Compound & Space group & Case & Theory & Remark & Result \\
\hline
TiWHfC & P-6m2 & - & PET-OMAD-S (machine-learned potential) & - & volume 14.7 Å³ per atom \\
TiMoSiC & P63mc & - & DFT-PBE & doubtful: it includes the strain energy of another functional's geometry & energy of formation -0.56 eV per atom \\
AgSn3 & I4/mmm & - & DFT-PBE & - & volume 26.0 Å³ per atom \\
Ti3Sb & Pm-3n & - & DFT-PBE & - & energy of formation -0.38 eV per atom \\
SnGe & F-43m & -0.8% biaxial strain in the (001) plane & r²SCAN+D3(BJ) & - & volume 28.0 Å³ per atom \\
MgCd2Se3 & P3m1 & - & SCAN & - & energy of formation -0.94 eV per atom \\
W5Ti3 & R32 & - & PET-OMat-S (machine-learned potential) & - & bulk modulus 215 GPa \\
Li2CuGe & F-43m & - & DFT-PBEsol & - & elastic constant C44 74.14 GPa; Poisson's ratio (Hill average) 0.216; longitudinal speed of sound in a polycrystal 5.160 km/s; transverse speed of sound in a polycrystal 3.104 km/s; elastic Debye temperature 437.8 K \\